polar o-ZrO₂ with 6.25% of the cations replaced by Y and 1.56% of the O sites left vacant as compensation, (111) film, ε_xx = ε_yy = +2%, single SQS cell (Zr₃₀Y₂O₆₃) by r2SCAN+rVV10 -> effective coordination number of Y 6.4, mean bond length of Y 2.278 Å, effective coordination number of Zr 6.5, mean bond length of Zr 2.151 Å, effective coordination number of O 3.3, mean bond length of O 2.157 Å
P42/nmc tetragonal Hf₀.₅Zr₀.₅O₂, Y on 6.25% of cation sites, compensating O vacancies on 1.56% of O sites, polar-phase (001) in-plane lattice, ε_∥ = +1%, this phase in its lowest-energy epitaxial orientation, single quasirandom Hf₁₅Zr₁₅Y₂O₆₃ supercell by r2SCAN+rVV10 (remark: the tetragonal cell is distorted, and is tetragonal only on average) -> effective coordination number of Y 7.3, mean bond length of Y 2.323 Å, effective coordination number of Hf 6.2, mean bond length of Hf 2.123 Å, effective coordination number of Zr 6.3, mean bond length of Zr 2.147 Å
polar orthorhombic (Pca21) HfO2 with Y on 6.25% of the cation sites and compensating vacancies on 1.56% of the O sites, with the dopants filling adjacent cation planes in turn, normal to the polar phase's b axis, stress-free, Hf30Y2O63 cell by r2SCAN+rVV10 -> effective coordination number of Y 6.4, mean bond length of Y 2.257 Å, effective coordination number of Hf 6.7, mean bond length of Hf 2.129 Å, effective coordination number of O 3.4, mean bond length of O 2.132 Å
Pca2₁ ZrO₂ with Y on 3.12% and Ta on 3.12% of the cation sites, cell and ions relaxed to zero stress, single Zr₃₀YTaO₆₄ SQS cell by r2SCAN+rVV10 -> effective coordination number of Y 6.8, mean bond length of Y 2.262 Å, effective coordination number of Zr 6.7, mean bond length of Zr 2.146 Å, effective coordination number of Ta 6.5, mean bond length of Ta 2.045 Å
Y-doped m-HfO₂ (P21/c), 12.5 cat% Y, with 3.12% compensating O vacancies, polar-phase (001) in-plane lattice, ε_∥ = 0%, this phase in its lowest-energy epitaxial orientation, single quasirandom Hf₂₈Y₄O₆₂ supercell by r2SCAN+rVV10 -> effective coordination number of Y 6.6, mean bond length of Y 2.273 Å, effective coordination number of Hf 6.5, mean bond length of Hf 2.118 Å, effective coordination number of O 3.4, mean bond length of O 2.130 Å
polar orthorhombic (Pca21) HfO2 with Y on 6.25% of the cation sites, compensating vacancies on 1.56% of the O sites and uncompensated vacancies on 1.56% of the O sites, stress-free, one quasi-random Hf30Y2O62 cell by r2SCAN+rVV10 -> effective coordination number of Y 6.3, mean bond length of Y 2.251 Å, effective coordination number of Hf 6.6, mean bond length of Hf 2.128 Å, effective coordination number of O 3.4, mean bond length of O 2.132 Å
(Y,Sc):ZrO₂, tetragonal P42/nmc, 3.12% Y plus 3.12% Sc cation-site substitution with compensating vacancies on 1.56% of O sites, cell and ions relaxed to zero stress, single Zr₃₀YScO₆₃ SQS cell by r2SCAN+rVV10 -> effective coordination number of Y 7.7, mean bond length of Y 2.317 Å, effective coordination number of Zr 6.7, mean bond length of Zr 2.157 Å, effective coordination number of Sc 6.0, mean bond length of Sc 2.140 Å
P42/nmc tetragonal ZrO₂, Y on 12.5% of cation sites, compensating O vacancies on 3.12% of O sites, polar-phase (111) in-plane lattice, ε_∥ = -2%, this phase in its lowest-energy epitaxial orientation, single quasirandom Zr₂₈Y₄O₆₂ supercell by r2SCAN+rVV10 -> effective coordination number of Y 7.8, mean bond length of Y 2.324 Å, effective coordination number of Zr 6.8, mean bond length of Zr 2.152 Å, effective coordination number of O 3.5, mean bond length of O 2.169 Å